An O atom (bonded to 3 In; 3.08 Å from the defect) at interstitial H (charge -1; as H on metal; nearest metals In at 1.8 Å, Zn at 2.0 Å, Zn at 2.4 Å, Zn at 2.5 Å and In at 3.2 Å) in InGaZnO₄ (amorphous, low density, 5.24 g/cm³) was studied in HSE06 on r2SCAN geometries (remark: such values missed their lab check; a learned potential made the glass; usually not the lowest form at this charge), where its nuclear quadrupole coupling constant C_Q of ¹⁷O equals 5.51 MHz.

An O atom (bonded to 1 In, 1 Ga and 2 Zn at 1.94 to 2.19 Å) (the higher in coupling of 2 such) in amorphous indium gallium zinc oxide with an atomic ratio of In:Ga:Zn = 1:3:2 (quenched, defect-free, sample ID 3) was studied in r2SCAN with semicore states (remark: such values missed their lab check; a learned potential made the glass), where its nuclear quadrupole coupling constant C_Q of ¹⁷O equals 2.75 MHz.